Task: estimate the GGA-PBE result for HfNiGe2Si2 (F222).
Answer: density of states within about 0.2 eV of the Fermi level 0.568 states/eV per atom

Q: What does GGA-PBE give for La2Ag4ZnAl (R-3m)?
A: The density of states within about 0.2 eV of the Fermi level is 0.556 states/eV per atom.

Q: What does PBE+D3(BJ) give for HfTe2 (P-3m1)?
A: The density of states within about 0.2 eV of the Fermi level is 0.298 states/eV per atom, the mean Fermi velocity is 5.149 10⁵ m/s, the Drude plasma energy (mean over directions) is 2.920 eV, the Drude plasma energy (in the basal plane) is 3.310 eV, the Drude plasma energy (along c) is 1.915 eV and the resistivity times mean free path, ρλ (mean over directions) is 32.65 10⁻¹⁶ Ω m².

Task: estimate the DFT-LDA result for a sheet of SnSSe (on the lattice of MoSSe).
Answer: density of states within about 0.2 eV of the Fermi level 0.619 states/eV per atom

Task: estimate the r²SCAN result for ordered Sr0.5Ca0.5NbO3 (Fm-3m, no. 225) (on the lattice of SrCaTi2O6).
Answer: density of states within about 0.2 eV of the Fermi level 0.203 states/eV per atom

Q: What does GGA-PBEsol give for Nb2Zr3C5 (I4/mmm, no. 139) (at 10 GPa)?
A: The density of states within about 0.2 eV of the Fermi level is 0.293 states/eV per atom.

Q: What does GGA-PBE give for orthorhombic Cu3Ge?
A: The density of states within about 0.2 eV of the Fermi level is 0.287 states/eV per atom.

Task: estimate the r²SCAN result for ordered PtGe0.5Si0.5 (Pmma, no. 51) (remark: doubtful).
Answer: density of states within about 0.2 eV of the Fermi level 0.165 states/eV per atom

Q: What does DFT-LDA give for Ni6Si2Ge (P-6)?
A: The density of states within about 0.2 eV of the Fermi level is 0.296 states/eV per atom.

Task: estimate the GGA-PBEsol result for CoPt2Fe (I-4m2).
Answer: density of states within about 0.2 eV of the Fermi level 0.898 states/eV per atom, mean Fermi velocity 2.985 10⁵ m/s, spin polarisation near the Fermi level -48.68 %, largest spin moment on one atom 2.881 μB, Drude plasma energy (mean over directions) 5.000 eV and Drude plasma energy (in the basal plane) 4.858 eV

Task: estimate the GGA-PBE result for PbSiGe2 (P-4m2, no. 115) (on the lattice of SnSiGe2) (remark: doubtful).
Answer: density of states within about 0.2 eV of the Fermi level 0.076 states/eV per atom

Task: estimate the PBE+D3(BJ) result for Al2AsN (P4/mmm, no. 123) (-4.5% uniaxial strain along [100]).
Answer: density of states within about 0.2 eV of the Fermi level 0.144 states/eV per atom, energy relative to the unstrained cell 18.12 meV/atom and uniaxial stress, positive in tension -10.76 GPa

Task: estimate the revPBE result for ThCr2Si2-type Co2LaSi2.
Answer: density of states within about 0.2 eV of the Fermi level 0.778 states/eV per atom

Task: estimate the GGA-PBEsol result for SnSb (Pmna, no. 53) (-2% biaxial strain in the (001) plane) (remark: doubtful: the k-mesh, or the interpolation on it, may be too coarse).
Answer: density of states within about 0.2 eV of the Fermi level 0.526 states/eV per atom

Q: What does optB88-vdW give for TaMoS4 (P-6m2)?
A: The density of states within about 0.2 eV of the Fermi level is 0.409 states/eV per atom.

Task: estimate the GGA-PBE result for MnReYbSb2 (P3m1, no. 156) (at 4 GPa) (remark: 4f moments left out).
Answer: density of states within about 0.2 eV of the Fermi level 0.418 states/eV per atom, spin polarisation near the Fermi level 48.00 % and largest spin moment on one atom 2.394 μB

Q: What does DFT-LDA give for VPtSe4 (P2/m) (on the lattice of VPtS4)?
A: The density of states within about 0.2 eV of the Fermi level is 0.537 states/eV per atom, the spin polarisation near the Fermi level is 52.60 % and the largest spin moment on one atom is 1.005 μB.

Task: estimate the GGA-PBE result for Cd3SeTe2 (P-3m1).
Answer: density of states within about 0.2 eV of the Fermi level 0.353 states/eV per atom

Q: What does DFT-LDA give for Nb2S5 (I4/mmm, no. 139) (at 6 GPa)?
A: The density of states within about 0.2 eV of the Fermi level is 0.402 states/eV per atom.

Task: estimate the r²SCAN result for Ba (Im-3m, no. 229).
Answer: density of states within about 0.2 eV of the Fermi level 1.251 states/eV per atom, shear modulus (Hill average) 6.15 GPa, Young's modulus (Hill average) 14.93 GPa, elastic constant C11 13.13 GPa, elastic constant C12 6.49 GPa and elastic constant C44 9.28 GPa
Experiment gives it a shear modulus of 4.86 GPa, a Young's modulus of 12.65 GPa (polycrystal, 298 K), a C11 of 12.6 GPa (single crystal), a C12 of 8 GPa (single crystal) and a C44 of 9.5 GPa (single crystal).

Task: estimate the GGA-PBE result for Fe3AlC (Pm-3m) (on the lattice of Ti3AlC).
Answer: density of states within about 0.2 eV of the Fermi level 1.220 states/eV per atom, spin polarisation near the Fermi level -68.09 %, largest spin moment on one atom 2.374 μB, Drude plasma energy (mean over directions) 3.139 eV and resistivity times mean free path, ρλ (mean over directions) 12.67 10⁻¹⁶ Ω m²

Task: estimate the GGA-PBE result for AlNi (P-6m2, no. 187) (on the lattice of AgAl).
Answer: density of states within about 0.2 eV of the Fermi level 0.691 states/eV per atom, mean Fermi velocity 4.196 10⁵ m/s, largest spin moment on one atom 0.000 μB, Drude plasma energy (mean over directions) 4.988 eV, Drude plasma energy (in the basal plane) 4.091 eV and Drude plasma energy (along c) 6.417 eV

Task: estimate the LAK result for Nb2Si3C5 (R3m, no. 160).
Answer: density of states within about 0.2 eV of the Fermi level 0.281 states/eV per atom

Q: What does DFT-LDA give for InZnNiP (P3m1, no. 156)?
A: The density of states within about 0.2 eV of the Fermi level is 0.410 states/eV per atom and the mean Fermi velocity is 6.959 10⁵ m/s.

Task: estimate the GGA-PBE result for AlCu (Pm-3m).
Answer: density of states within about 0.2 eV of the Fermi level 0.323 states/eV per atom and mean Fermi velocity 8.847 10⁵ m/s

Task: estimate the GGA-PBE result for PtPd2NiSi4 (Pm) (+2.25% uniaxial strain along [010], other dimensions held).
Answer: density of states within about 0.2 eV of the Fermi level 0.300 states/eV per atom, energy relative to the unstrained cell 4.413 meV/atom and uniaxial stress, positive in tension 4.421 GPa

Q: What does r²SCAN give for Ru2WTi (P4/mmm, no. 123) (-3% biaxial strain in the (001) plane)?
A: The density of states within about 0.2 eV of the Fermi level is 0.624 states/eV per atom, the mean Fermi velocity is 5.338 10⁵ m/s and the mean in-plane stress, positive in tension is -11.82 GPa.

Task: estimate the RPBE result for Ni2OTe (P3m1, no. 156) (on the lattice of Mn2OTe).
Answer: density of states within about 0.2 eV of the Fermi level 1.140 states/eV per atom, mean Fermi velocity 1.784 10⁵ m/s, spin polarisation near the Fermi level -6.37 % and largest spin moment on one atom 1.075 μB

Q: What does GGA-PBE give for BiFeSrPbO6 (F-43m, no. 216) (remark: not the ground state; doubtful)?
A: The density of states within about 0.2 eV of the Fermi level is 0.115 states/eV per atom and the spin polarisation near the Fermi level is -78.51 %.

Q: What does GGA-PBE give for VNb2N3 (P-6m2)?
A: The density of states within about 0.2 eV of the Fermi level is 0.148 states/eV per atom.

Task: estimate the r²SCAN+D3(BJ) result for GeSi3C3Sn (Cm, no. 8).
Answer: density of states within about 0.2 eV of the Fermi level 0.064 states/eV per atom

Task: estimate the WC result for C15 Pt2Na (Fd-3m, no. 227).
Answer: density of states within about 0.2 eV of the Fermi level 0.405 states/eV per atom